Relaxed structures from a DFT study of interstitial Si near the interface of SiO2 on Si(001) (model 3)

They can include metastable forms and reference structures, such as a clean host or a free molecule. Learned potentials proposed many of the starting structures, and made any amorphous part.

A periodic cell (H6O69Si134, charge -2), relaxed in r2SCAN:
209
Lattice="10.8886 0 0 0 10.8886 0 0.5359 0.1607 30.0152" pbc="T T T"
O 2.82 8.197 0.135
O 8.331 2.708 0.237
Si 1.671 7.109 0.621
Si 3.938 9.315 0.637
Si 1.295 1.293 0.736
Si 4.402 4.099 0.653
Si 7.262 1.571 0.787
Si 7.461 7.38 0.788
Si 9.146 9.091 0.762
Si 9.44 3.767 0.863
Si 2.821 5.411 1.845
Si 5.579 8.216 1.945
Si 2.839 0.034 1.972
Si 8.335 5.518 1.973
Si 0.097 8.209 1.973
Si 5.686 2.771 2.063
Si 8.307 10.844 2.093
Si 0.046 2.609 2.193
Si 4.232 1.39 3.33
Si 1.494 4.088 3.322
Si 4.217 6.769 3.257
Si 1.46 9.569 3.348
Si 6.989 4.172 3.402
Si 9.722 6.794 3.381
Si 6.843 9.577 3.407
Si 9.625 1.261 3.529
Si 2.854 8.155 4.62
Si 2.862 2.745 4.676
Si 8.29 2.743 4.744
Si 0.169 5.434 4.726
Si 5.553 5.478 4.702
Si 8.284 8.178 4.661
Si 5.535 0.048 4.756
Si 0.146 10.845 4.807
Si 6.928 6.839 6.044
Si 4.173 9.521 6.043
Si 1.505 1.383 6.069
Si 6.917 1.402 6.102
Si 4.211 4.105 6.06
Si 9.679 4.08 6.079
Si 1.524 6.819 6.054
Si 9.628 9.494 6.096
Si 0.14 2.721 7.433
Si 5.563 2.763 7.434
Si 2.867 5.462 7.426
Si 8.287 5.459 7.372
Si 11.015 8.146 7.412
Si 5.561 8.192 7.403
Si 2.837 10.891 7.406
Si 8.29 10.905 7.427
Si 4.191 1.383 8.748
Si 9.657 1.371 8.803
Si 1.504 4.082 8.777
Si 6.951 4.124 8.774
Si 4.224 6.831 8.794
Si 9.643 6.787 8.753
Si 1.469 9.537 8.768
Si 6.906 9.556 8.778
Si 5.541 0.06 10.109
Si 2.861 2.723 10.14
Si 8.3 2.765 10.143
Si 10.992 5.416 10.098
Si 5.597 5.468 10.145
Si 2.839 8.198 10.129
Si 8.283 8.161 10.087
Si 11.022 10.891 10.154
Si 1.452 6.783 11.42
Si 1.514 1.362 11.523
Si 6.874 1.444 11.467
Si 4.235 4.091 11.489
Si 9.695 4.078 11.542
Si 6.968 6.822 11.509
Si 9.617 9.516 11.453
Si 4.184 9.61 11.48
Si 8.223 10.921 12.719
Si 2.823 5.444 12.766
Si 10.94 8.078 12.776
Si 5.579 8.254 12.76
Si 11.072 2.705 12.905
Si 5.571 2.785 12.939
Si 8.343 5.455 12.89
Si 2.853 10.923 12.947
Si 4.164 6.895 14.01
Si 9.588 1.294 14.106
Si 1.405 9.413 14.101
Si 6.917 9.611 14.143
Si 1.609 4.075 14.254
Si 6.984 4.158 14.307
Si 9.681 6.782 14.322
Si 4.237 1.417 14.37
Si 5.638 5.787 15.385
Si 10.86 10.683 15.419
Si 2.813 8.144 15.46
Si 8.257 8.256 15.509
Si 8.369 2.682 15.573
Si 11.114 5.398 15.636
Si 5.625 10.901 15.661
Si 3.129 2.984 15.786
O 1.066 0.802 16.122
Si 10.116 3.643 16.798
Si 6.568 7.361 16.787
Si 3.948 9.673 16.813
Si 4.349 4.658 16.864
Si 1.866 6.542 16.909
Si 7.302 1.119 16.988
Si 9.388 9.651 16.965
Si 8.245 5.899 17.135
Si 0.842 1.979 17.211
O 2.369 2.562 17.233
H 3.001 10.64 17.431
O 3.103 5.589 17.45
O 8.38 10.859 17.503
O 5.358 4.193 18.078
H 9.864 3.877 18.243
O 1.212 7.248 18.229
O 6.785 1.951 18.31
Si 5.283 8.583 18.323
O 9.925 8.787 18.278
O 0.38 1.22 18.585
Si 6.417 3.377 19.001
Si 10.79 7.645 19.083
O 5.964 9.818 19.201
Si 8.419 5.737 19.427
O 7.752 4.186 19.469
O 9.997 6.298 19.534
O 4.769 7.519 19.476
Si 10.912 1.331 20.146
O 5.607 3.079 20.357
O 0.445 8.352 20.443
O 9.317 1.198 20.467
O 0.54 2.76 20.663
Si 5.68 10.355 20.704
O 4.624 0.684 20.823
O 7.943 6.26 20.926
O 0.747 10.978 20.919
Si 4.638 7.612 21.088
O 3.113 2.787 21.177
Si 4.615 2.24 21.28
O 1.665 5.016 21.348
O 7.067 10.884 21.316
Si 11.036 9.566 21.447
O 3.109 7.289 21.501
Si 8.618 0.253 21.589
Si 1.678 3.402 21.6
O 5.065 9.111 21.55
O 9.423 9.735 21.61
O 5.559 6.544 21.863
Si 7.039 6.021 22.232
Si 2.37 6.107 22.305
O 6.977 4.458 22.684
O 5.19 2.428 22.791
O 0.793 9.251 22.894
O 8.743 0.954 23.038
O 1.266 3.013 23.113
O 3.473 5.253 23.13
O 1.347 6.729 23.385
O 7.566 6.894 23.501
Si 6.173 3.41 23.625
H 1.773 3.357 23.855
Si 0.624 8.051 23.961
O 9.962 7.695 24.154
Si 8.11 1.163 24.501
O 7.175 2.482 24.489
O 5.296 4.273 24.68
Si 3.913 5.093 24.663
Si 8.567 7.171 24.737
O 7.247 10.729 24.919
O 2.707 4.225 25.323
O 4.087 6.545 25.336
O 1.247 8.495 25.372
O 9.345 1.418 25.514
O 8.779 5.774 25.54
O 8.002 8.32 25.743
O 5.476 8.799 25.743
H 2.754 10.497 25.744
Si 6.924 9.518 25.956
O 0.766 2.674 26.182
Si 4.565 7.637 26.435
Si 2.107 9.373 26.43
Si 2.041 3.556 26.637
Si 10.164 2.208 26.658
O 9.358 3.575 27.011
Si 8.993 5.159 27.023
O 3.253 8.375 27.036
O 3.149 2.603 27.316
O 5.313 4.142 27.425
O 6.953 10.177 27.438
O 1.651 4.757 27.629
O 5.41 6.818 27.555
O 1.124 9.957 27.572
O 5.392 1.433 27.734
O 10.206 5.999 27.716
O 7.617 5.353 27.837
O 10.353 1.155 27.875
Si 4.59 2.807 28.02
Si 6.036 5.43 28.125
Si 6.166 0.223 28.509
Si 0.598 5.513 28.596
Si 11.037 10.75 28.597
O 9.934 9.72 29.188
O 1.393 6.728 29.295
O 5.104 10.182 29.299
H 7.702 7.3 29.37
O 7.221 0.933 29.49
O 4.422 3.102 29.599
O 10.928 4.436 29.645
O 5.777 5.337 29.722
H 2.343 2.396 29.751
O 0.968 0.345 29.891

A periodic cell (H6O69Si134, charge -1, net moment 1 μB), relaxed in r2SCAN:
209
Lattice="10.8886 0 0 0 10.8886 0 0.5359 0.1607 30.0152" pbc="T T T"
O 2.82 8.17 0.123
O 8.337 2.696 0.225
Si 1.662 7.087 0.586
Si 3.925 9.3 0.611
Si 1.272 1.266 0.717
Si 4.39 4.092 0.67
Si 7.455 7.352 0.726
Si 9.136 9.074 0.705
Si 7.254 1.572 0.765
Si 9.457 3.753 0.822
Si 2.811 5.401 1.84
Si 2.828 0.01 1.949
Si 8.338 5.5 1.927
Si 0.094 8.193 1.93
Si 5.585 8.188 1.9
Si 5.688 2.756 2.056
Si 8.306 10.825 2.05
Si 0.059 2.607 2.175
Si 4.236 6.741 3.225
Si 4.242 1.353 3.298
Si 1.504 4.069 3.308
Si 9.735 6.764 3.33
Si 1.464 9.536 3.315
Si 7.011 4.144 3.369
Si 6.856 9.541 3.361
Si 9.642 1.229 3.482
Si 2.869 8.123 4.593
Si 8.302 8.141 4.628
Si 2.878 2.709 4.653
Si 8.312 2.705 4.717
Si 0.177 5.413 4.703
Si 5.576 5.442 4.673
Si 5.552 10.897 4.722
Si 0.157 10.812 4.775
Si 1.526 1.339 6.031
Si 9.704 4.039 6.046
Si 4.239 4.059 6.025
Si 1.546 6.783 6.024
Si 6.961 6.791 6.006
Si 4.199 9.479 6.008
Si 6.939 1.357 6.064
Si 9.65 9.453 6.059
Si 0.167 2.677 7.397
Si 5.587 2.711 7.404
Si 2.893 5.417 7.391
Si 8.316 5.41 7.352
Si 0.154 8.109 7.385
Si 5.6 8.141 7.354
Si 2.861 10.846 7.37
Si 8.312 10.856 7.394
Si 4.221 1.322 8.712
Si 1.536 4.029 8.735
Si 6.978 4.064 8.739
Si 9.687 6.734 8.718
Si 4.278 6.775 8.735
Si 1.507 9.488 8.732
Si 6.938 9.492 8.733
Si 9.692 1.314 8.754
Si 8.322 8.106 10.044
Si 2.891 2.666 10.095
Si 8.328 2.692 10.092
Si 5.632 5.413 10.109
Si 11.045 5.367 10.064
Si 2.908 8.143 10.062
Si 11.061 10.844 10.111
Si 5.56 10.858 10.062
Si 6.909 1.333 11.392
Si 4.272 4.019 11.439
Si 1.566 6.721 11.351
Si 9.675 9.447 11.398
Si 1.56 1.301 11.479
Si 9.728 4.01 11.465
Si 7.002 6.773 11.463
Si 4.21 9.536 11.462
Si 2.898 5.379 12.749
Si 11.102 8.064 12.663
Si 5.613 8.185 12.745
Si 8.258 10.828 12.664
Si 5.581 2.648 12.836
Si 11.095 2.642 12.829
Si 8.382 5.388 12.806
Si 2.874 10.854 12.925
Si 9.644 1.201 14.007
Si 4.238 6.816 14.033
Si 7.002 4.007 14.126
Si 9.838 6.74 14.084
Si 1.422 9.398 14.128
Si 6.948 9.547 14.115
Si 1.617 4.008 14.18
Si 4.261 1.335 14.338
Si 5.691 5.527 15.315
Si 8.441 8.168 15.251
Si 8.415 2.615 15.402
Si 2.857 8.092 15.443
Si 11.16 5.378 15.527
Si 10.763 10.593 15.455
Si 3.084 2.894 15.733
Si 5.692 10.879 15.655
O 0.92 0.795 16.13
Si 7.23 6.715 16.459
Si 10.075 3.658 16.682
Si 4.304 4.54 16.819
Si 4.097 9.541 16.764
Si 7.368 1.198 16.944
Si 1.872 6.502 16.878
Si 9.215 9.522 17.018
Si 0.758 1.981 17.21
O 2.295 2.533 17.171
O 3.111 5.539 17.349
H 3.125 10.504 17.363
O 8.421 10.934 17.464
H 9.53 4.083 17.988
O 5.151 4.071 18.129
O 10.292 8.918 18.126
O 6.989 2.185 18.207
O 1.234 7.061 18.268
Si 7.372 8.011 18.323
O 11.202 1.295 18.606
Si 5.234 8.724 18.612
Si 6.424 3.517 18.955
Si 10.794 7.635 18.987
O 9.745 6.393 19.143
O 7.539 4.69 19.182
O 5.357 10.2 19.365
Si 8.147 6.199 19.543
O 4.432 7.728 19.655
Si 10.932 1.32 20.184
O 5.866 3.038 20.398
O 9.341 1.252 20.546
O 11.199 8.213 20.454
O 0.669 2.7 20.724
O 0.722 10.875 20.835
Si 5.512 10.514 20.931
O 3.277 3.121 20.995
O 8.15 6.293 21.183
O 4.556 0.865 21.283
Si 4.562 7.721 21.263
O 7.039 10.911 21.259
Si 4.7 2.469 21.353
Si 10.972 9.495 21.408
O 1.601 5.059 21.504
Si 8.58 0.274 21.598
Si 1.802 3.435 21.593
O 9.373 9.746 21.607
O 5.614 6.62 21.825
O 3.076 7.369 21.786
O 5.052 9.192 21.767
Si 7.07 6.155 22.361
Si 2.331 6.124 22.476
O 7.065 4.605 22.845
O 0.756 9.191 22.847
O 5.133 2.785 22.879
O 8.664 0.958 23.062
O 1.598 2.852 23.087
O 3.492 5.276 23.228
O 1.299 6.7 23.574
O 7.471 7.079 23.636
H 2.099 3.225 23.819
Si 6.214 3.585 23.756
Si 0.597 8.087 24.01
O 9.93 7.775 24.238
Si 8.049 1.185 24.525
O 7.146 2.529 24.547
O 5.39 4.47 24.837
Si 3.925 5.133 24.763
Si 8.539 7.265 24.83
O 7.169 10.761 24.937
O 2.781 4.142 25.357
O 3.955 6.588 25.448
O 1.24 8.632 25.378
O 9.29 1.411 25.541
O 8.744 5.832 25.575
O 5.457 8.798 25.773
H 2.781 10.603 25.777
O 8.009 8.395 25.87
Si 6.884 9.554 25.987
O 0.72 2.668 26.159
Si 2.111 9.48 26.441
Si 4.512 7.686 26.495
Si 1.99 3.546 26.627
Si 10.119 2.225 26.655
O 9.328 3.602 27.004
Si 8.929 5.176 27.038
O 3.233 8.481 27.09
O 3.033 2.602 27.42
O 5.172 4.179 27.477
O 1.563 4.809 27.526
O 6.907 10.229 27.457
O 5.35 6.856 27.62
O 1.127 10.057 27.588
O 5.321 1.469 27.744
O 7.53 5.32 27.822
O 10.106 6.018 27.796
O 10.307 1.205 27.906
Si 4.497 2.82 28.062
Si 5.96 5.444 28.141
Si 6.108 0.265 28.505
Si 0.556 5.516 28.566
Si 10.99 10.786 28.594
O 9.9 9.711 29.138
O 1.377 6.712 29.272
H 7.707 7.274 29.308
O 5.06 10.206 29.294
O 7.172 0.965 29.483
O 10.969 4.395 29.618
H 2.316 2.321 29.695
O 4.385 3.083 29.655
O 5.756 5.336 29.749
O 0.861 0.335 29.949

A periodic cell (H6O69Si134, charge -1, net moment 1 μB), relaxed in r2SCAN:
209
Lattice="10.8886 0 0 0 10.8886 0 0.5359 0.1607 30.0152" pbc="T T T"
O 2.822 8.199 0.132
O 8.329 2.714 0.23
Si 4.401 4.102 0.623
Si 1.67 7.107 0.594
Si 3.942 9.32 0.613
Si 1.288 1.288 0.704
Si 9.149 9.093 0.735
Si 7.26 1.569 0.758
Si 9.441 3.777 0.837
Si 7.456 7.379 0.757
Si 2.824 5.412 1.832
Si 5.583 8.216 1.93
Si 2.838 0.04 1.954
Si 5.682 2.771 2.042
Si 8.327 5.523 1.96
Si 0.101 8.208 1.957
Si 8.309 10.849 2.076
Si 0.051 2.618 2.172
Si 4.222 6.768 3.245
Si 4.233 1.392 3.317
Si 1.494 4.096 3.311
Si 1.461 9.574 3.333
Si 6.984 4.168 3.386
Si 9.72 6.797 3.366
Si 6.846 9.578 3.391
Si 9.633 1.267 3.508
Si 2.856 8.159 4.622
Si 2.863 2.749 4.679
Si 8.294 2.743 4.746
Si 0.169 5.442 4.726
Si 5.557 5.478 4.703
Si 8.285 8.182 4.671
Si 5.539 0.05 4.753
Si 0.149 10.851 4.804
Si 6.925 6.842 6.049
Si 4.178 9.527 6.045
Si 1.505 1.387 6.071
Si 6.918 1.403 6.104
Si 4.214 4.107 6.064
Si 9.682 4.086 6.081
Si 1.523 6.825 6.058
Si 9.633 9.504 6.1
Si 0.142 2.726 7.446
Si 5.567 2.766 7.446
Si 2.867 5.467 7.44
Si 8.289 5.465 7.386
Si 5.562 8.197 7.417
Si 11.019 8.154 7.428
Si 2.84 10.897 7.417
Si 8.292 10.91 7.445
Si 4.195 1.386 8.763
Si 9.66 1.377 8.819
Si 1.505 4.087 8.793
Si 6.954 4.13 8.786
Si 4.226 6.835 8.809
Si 9.648 6.791 8.767
Si 1.474 9.544 8.782
Si 6.909 9.559 8.794
Si 5.545 0.064 10.13
Si 10.996 5.422 10.119
Si 2.84 8.204 10.149
Si 8.286 8.165 10.107
Si 2.865 2.728 10.161
Si 8.305 2.777 10.16
Si 5.601 5.473 10.164
Si 11.028 10.897 10.173
Si 1.454 6.79 11.442
Si 1.517 1.367 11.544
Si 6.876 1.461 11.48
Si 4.239 4.098 11.509
Si 6.971 6.825 11.53
Si 9.622 9.52 11.471
Si 4.185 9.614 11.499
Si 9.7 4.084 11.565
Si 8.228 10.937 12.725
Si 2.829 5.451 12.789
Si 10.943 8.084 12.8
Si 5.579 8.257 12.777
Si 11.077 2.711 12.929
Si 8.344 5.458 12.916
Si 5.576 2.796 12.962
Si 2.857 10.929 12.968
Si 4.172 6.897 14.035
Si 9.593 1.296 14.124
Si 1.413 9.415 14.121
Si 6.915 9.633 14.138
Si 1.616 4.081 14.274
Si 6.988 4.166 14.336
Si 9.681 6.787 14.344
Si 4.24 1.426 14.388
Si 5.652 5.802 15.415
Si 10.872 10.688 15.438
Si 2.818 8.146 15.48
Si 8.261 8.297 15.483
Si 8.376 2.683 15.592
Si 11.119 5.4 15.651
Si 5.629 10.908 15.67
Si 3.14 2.994 15.808
O 1.084 0.819 16.113
Si 10.123 3.646 16.813
Si 6.62 7.382 16.791
Si 3.959 9.673 16.825
Si 4.362 4.667 16.89
Si 1.87 6.542 16.929
Si 7.304 1.118 17.003
Si 9.396 9.657 16.974
Si 0.852 1.981 17.219
O 2.377 2.567 17.249
Si 8.242 5.857 17.16
H 3.014 10.642 17.444
O 3.11 5.593 17.467
O 8.383 10.858 17.511
O 5.375 4.199 18.096
O 1.206 7.245 18.242
O 6.776 1.942 18.32
H 9.875 3.868 18.26
Si 5.309 8.585 18.327
O 9.912 8.766 18.272
O 0.379 1.205 18.577
Si 6.415 3.363 19.027
Si 10.777 7.631 19.092
O 5.97 9.825 19.206
Si 8.417 5.697 19.444
O 7.758 4.146 19.514
O 9.989 6.279 19.531
O 4.79 7.511 19.464
Si 10.903 1.321 20.14
O 5.583 3.064 20.365
O 9.307 1.185 20.451
O 0.422 8.342 20.451
O 0.527 2.754 20.649
Si 5.674 10.351 20.714
O 4.608 0.67 20.835
O 7.939 6.251 20.927
O 0.738 10.97 20.914
Si 4.639 7.6 21.077
O 3.093 2.77 21.194
Si 4.596 2.225 21.294
O 1.655 5.009 21.333
O 7.056 10.887 21.329
O 3.106 7.277 21.471
O 5.065 9.096 21.546
Si 11.023 9.563 21.451
Si 8.61 0.255 21.587
Si 1.657 3.396 21.595
O 9.412 9.736 21.622
O 5.551 6.528 21.855
Si 7.03 6.009 22.229
Si 2.366 6.1 22.284
O 6.972 4.446 22.682
O 5.178 2.418 22.801
O 0.787 9.25 22.896
O 8.744 0.973 23.029
O 1.226 3.021 23.107
O 3.471 5.246 23.11
O 1.355 6.727 23.372
O 7.553 6.887 23.497
Si 6.165 3.403 23.625
H 1.745 3.356 23.845
Si 0.621 8.04 23.951
O 9.961 7.675 24.142
Si 8.108 1.165 24.491
O 7.166 2.479 24.497
Si 3.908 5.093 24.642
O 5.29 4.275 24.677
Si 8.563 7.162 24.723
O 7.252 10.723 24.902
O 2.701 4.226 25.307
O 4.077 6.545 25.321
O 1.235 8.48 25.372
O 9.338 1.414 25.513
O 8.77 5.763 25.529
O 8.004 8.312 25.734
O 5.476 8.797 25.723
H 2.74 10.493 25.718
Si 6.927 9.51 25.932
O 0.763 2.673 26.174
Si 4.562 7.638 26.411
Si 2.104 9.366 26.41
Si 10.161 2.207 26.646
Si 2.04 3.555 26.616
O 9.359 3.573 27.015
Si 8.989 5.155 27.009
O 3.257 8.38 27.023
O 3.147 2.602 27.301
O 5.315 4.141 27.415
O 6.954 10.17 27.419
O 5.409 6.82 27.537
O 1.656 4.754 27.618
O 1.133 9.954 27.567
O 5.394 1.434 27.721
O 10.202 6 27.703
O 7.62 5.353 27.838
O 10.356 1.158 27.872
Si 4.588 2.806 27.998
Si 6.035 5.434 28.102
Si 6.17 0.221 28.479
Si 0.599 5.516 28.569
Si 11.036 10.746 28.575
O 9.929 9.714 29.166
O 1.39 6.733 29.276
H 7.706 7.307 29.338
O 5.109 10.185 29.283
O 7.227 0.925 29.469
O 4.418 3.1 29.583
O 10.935 4.447 29.634
H 2.334 2.378 29.707
O 5.771 5.345 29.704
O 0.95 0.329 29.893

A periodic cell (H6O69Si134, charge +2), relaxed in r2SCAN:
209
Lattice="10.8886 0 0 0 10.8886 0 0.5359 0.1607 30.0152" pbc="T T T"
O 8.334 2.707 0.245
O 2.824 8.194 0.153
Si 4.403 4.109 0.623
Si 1.666 7.104 0.593
Si 3.942 9.318 0.616
Si 1.292 1.283 0.705
Si 9.144 9.096 0.732
Si 7.26 1.567 0.761
Si 9.448 3.777 0.823
Si 7.458 7.375 0.755
Si 2.825 5.413 1.84
Si 5.587 8.209 1.933
Si 2.841 0.038 1.962
Si 5.684 2.774 2.047
Si 8.332 5.521 1.96
Si 0.099 8.21 1.959
Si 8.309 10.844 2.086
Si 0.06 2.622 2.169
Si 4.228 6.764 3.248
Si 4.24 1.387 3.317
Si 1.5 4.09 3.312
Si 1.465 9.571 3.332
Si 6.992 4.166 3.387
Si 9.726 6.792 3.366
Si 6.851 9.565 3.397
Si 9.641 1.268 3.503
Si 2.861 8.155 4.621
Si 2.868 2.739 4.68
Si 8.302 2.74 4.744
Si 0.176 5.435 4.728
Si 5.564 5.473 4.711
Si 8.29 8.167 4.677
Si 5.544 0.042 4.754
Si 0.154 10.847 4.805
Si 4.184 9.518 6.046
Si 1.514 1.376 6.075
Si 6.928 1.393 6.097
Si 4.219 4.096 6.063
Si 9.691 4.076 6.082
Si 1.533 6.818 6.054
Si 6.94 6.824 6.066
Si 9.639 9.495 6.096
Si 0.148 2.715 7.446
Si 5.574 2.75 7.44
Si 8.307 5.442 7.41
Si 2.873 5.457 7.437
Si 0.14 8.146 7.421
Si 5.57 8.187 7.418
Si 2.849 10.885 7.423
Si 8.296 10.898 7.437
Si 4.209 1.375 8.764
Si 9.664 1.362 8.811
Si 1.511 4.077 8.789
Si 6.956 4.096 8.794
Si 4.235 6.823 8.807
Si 9.674 6.783 8.774
Si 1.481 9.525 8.781
Si 6.917 9.548 8.791
Si 2.873 2.72 10.147
Si 11.027 5.422 10.136
Si 2.853 8.19 10.15
Si 8.296 8.15 10.1
Si 5.549 10.93 10.135
Si 8.297 2.731 10.174
Si 5.612 5.452 10.161
Si 11.032 10.882 10.159
Si 1.529 1.35 11.508
Si 6.893 1.387 11.52
Si 4.241 4.091 11.508
Si 9.7 4.07 11.532
Si 1.516 6.761 11.482
Si 6.961 6.829 11.522
Si 9.619 9.512 11.461
Si 4.189 9.596 11.503
Si 11.006 8.132 12.761
Si 5.576 8.238 12.795
Si 8.224 10.845 12.804
Si 5.524 2.729 12.935
Si 11.078 2.7 12.859
Si 2.909 5.447 12.871
Si 8.332 5.444 12.897
Si 2.856 10.922 12.945
Si 9.623 1.3 14.062
Si 1.437 9.435 14.14
Si 1.596 4.035 14.218
Si 4.251 6.922 14.164
Si 6.87 9.544 14.236
Si 6.949 4.117 14.313
Si 9.727 6.815 14.299
Si 4.203 1.4 14.397
Si 10.89 10.745 15.399
Si 8.387 2.633 15.544
Si 2.812 8.174 15.533
Si 0.281 5.382 15.604
Si 5.712 5.797 15.629
Si 8.256 8.237 15.632
Si 5.592 10.907 15.693
Si 3.067 2.972 15.773
Si 8.322 5.541 15.927
O 1.098 0.848 16.113
Si 10.143 3.619 16.794
Si 4.233 4.617 16.909
Si 1.82 6.574 16.943
Si 3.999 9.642 16.892
Si 7.263 1.137 16.976
Si 9.429 9.763 16.952
Si 0.86 1.96 17.266
O 2.36 2.594 17.262
Si 6.925 7.135 17.305
O 3.043 5.613 17.459
O 8.348 10.891 17.464
H 3.096 10.566 17.632
O 5.07 4.023 18.157
H 9.739 4.009 18.159
O 1.087 7.205 18.242
O 6.776 2 18.262
O 10.004 8.977 18.257
Si 5.34 8.582 18.438
O 11.192 1.184 18.559
Si 6.334 3.401 18.944
O 7.584 4.453 18.948
O 9.571 6.437 18.97
Si 10.637 7.676 19.01
Si 8.015 6.005 19.227
O 5.961 9.861 19.252
O 4.779 7.519 19.544
Si 10.932 1.226 20.166
O 5.851 3.124 20.431
O 9.343 1.171 20.516
O 11.049 8.127 20.493
O 0.694 2.606 20.651
O 4.669 0.796 20.802
O 7.75 6.317 20.788
Si 5.657 10.414 20.768
O 0.72 10.765 20.767
O 3.267 2.971 21.031
Si 4.564 7.659 21.169
Si 4.718 2.345 21.288
O 1.593 4.969 21.404
Si 10.954 9.441 21.449
O 7.06 10.883 21.372
O 3.037 7.261 21.487
Si 1.786 3.352 21.58
O 4.937 9.191 21.555
Si 8.611 0.259 21.661
O 9.374 9.72 21.685
O 5.522 6.658 21.977
Si 7.011 6.097 22.238
Si 2.333 6.069 22.337
O 6.993 4.536 22.669
O 5.217 2.514 22.813
O 0.818 9.168 22.835
O 8.745 0.998 23.075
O 1.505 2.817 23.07
O 3.484 5.244 23.118
O 1.349 6.688 23.445
O 7.691 6.969 23.407
Si 6.21 3.492 23.653
H 1.939 3.218 23.832
Si 0.671 8.047 23.996
O 10.017 7.73 24.246
Si 8.096 1.202 24.539
O 7.209 2.557 24.503
O 5.34 4.374 24.689
Si 3.913 5.12 24.666
Si 8.591 7.21 24.737
O 7.198 10.782 24.916
O 2.738 4.197 25.303
O 4.028 6.577 25.338
O 1.346 8.573 25.343
O 8.731 5.798 25.529
O 9.324 1.411 25.562
O 7.978 8.358 25.705
O 5.454 8.813 25.715
H 2.815 10.58 25.829
Si 6.894 9.544 25.93
O 0.759 2.681 26.161
Si 4.55 7.659 26.43
Si 2.153 9.431 26.454
Si 2.036 3.559 26.614
Si 10.165 2.228 26.668
O 9.364 3.601 27.009
Si 8.976 5.178 27.007
O 3.271 8.413 27.079
O 3.124 2.61 27.334
O 5.294 4.148 27.425
O 6.936 10.178 27.426
O 5.41 6.828 27.533
O 1.64 4.78 27.586
O 1.123 9.971 27.582
O 5.383 1.444 27.736
O 10.187 6.028 27.701
O 7.61 5.354 27.846
O 10.373 1.198 27.91
Si 4.573 2.813 28.012
Si 6.026 5.44 28.102
Si 6.158 0.229 28.486
Si 0.589 5.529 28.551
Si 11.032 10.764 28.59
O 9.917 9.732 29.175
O 1.386 6.731 29.283
H 7.704 7.297 29.34
O 5.102 10.192 29.299
O 7.219 0.922 29.484
O 4.414 3.101 29.604
O 10.931 4.452 29.62
H 2.336 2.367 29.704
O 5.764 5.356 29.711
O 0.941 0.315 29.928
